Calculations on the (001) surface of Sr2Pd in Pnma (14.5 Å film) with HSE yield a density of states within about 0.4 eV of the Fermi level of 0.497 states/eV per atom.
Calculations on C15 ZrFe₂ with GGA-PBEsol yield a density of states within about 0.4 eV of the Fermi level of 0.972 states/eV per atom, a spin polarisation near the Fermi level of -17.70 % and a largest spin moment on one atom of 1.726 μB. Experiment gives it an ordered moment of 1.56 μB (MgCu2 type, for Fe).
With rVV10, we obtain for AgSb2F12 in P-1 a density of states within about 0.4 eV of the Fermi level of 0.263 states/eV per atom.
With GGA-PBEsol, we obtain for Mg substituting for In in α′-Ag3In in Pm-3m (1 in 8) a density of states within about 0.4 eV of the Fermi level of 0.295 states/eV per atom.
Calculations on the neutral point defect Hf_Ca (site 1 of 2) in Ca₂HfZrSb₄ in P2/m, no. 10 (32-atom cell) with HSE yield a density of states within about 0.4 eV of the Fermi level of 0.240 states/eV per atom.
With r²SCAN, we obtain for BaPtPdIn₂ in P4/nmm, no. 129 a density of states within about 0.4 eV of the Fermi level of 0.522 states/eV per atom.
Calculations on the neutral point defect Pt_S (site 3 of 6) in Nb₂Pt₃S₆Se₄ in P3m1, no. 156 (45-atom cell) with LAK yield a density of states within about 0.4 eV of the Fermi level of 0.351 states/eV per atom.
With DFT-LDA, we obtain for Ge₆SiC in P1, no. 1 a density of states within about 0.4 eV of the Fermi level of 0.119 states/eV per atom.
Calculations on the neutral point defect v_Ga (9-fold site) in Sc₃IrGa₅ in P31m, no. 157 (27-atom cell) with r²SCAN yield a density of states within about 0.4 eV of the Fermi level of 0.379 states/eV per atom.
With HSEsol, we obtain for Ga substituting for Si in ZrFe10Si2 in C2/m (1 in 4) a density of states within about 0.4 eV of the Fermi level of 0.355 states/eV per atom, a spin polarisation near the Fermi level of -22.84 %, a net spin moment of the cell of 50.71 μB and a largest spin moment on one atom of 3.051 μB.
With vdW-DF2, we obtain for the neutral point defect Cᵢ in Pt₅Cu in P4/mmm, no. 123 (24-atom cell) a density of states within about 0.4 eV of the Fermi level of 1.136 states/eV per atom.
With r²SCAN+SOC, we obtain for Hg substituting for Al (site 5 of 5) in Ni2Al9 in P21/c (1 in 36) a density of states within about 0.4 eV of the Fermi level of 0.305 states/eV per atom.
With r²SCAN+SOC, we obtain for the point defect Si_Ge in ZrCuGe in I4/mmm, no. 139 (1 in 10) a density of states within about 0.4 eV of the Fermi level of 0.318 states/eV per atom.
With r²SCAN+rVV10, we obtain for WVS₂Se₂ in P3m1, no. 156 a density of states within about 0.4 eV of the Fermi level of 0.199 states/eV per atom, a spin polarisation near the Fermi level of -33.33 % and a largest spin moment on one atom of 0.992 μB.
Calculations on PdNiGe in P2₁/m, no. 11 with BEEF-vdW yield a density of states within about 0.4 eV of the Fermi level of 0.239 states/eV per atom.
With GGA-PBEsol, we obtain for the neutral point defect v_Y in YRuZn₄ in F4̄3m, no. 216 (24-atom cell) a density of states within about 0.4 eV of the Fermi level of 0.742 states/eV per atom.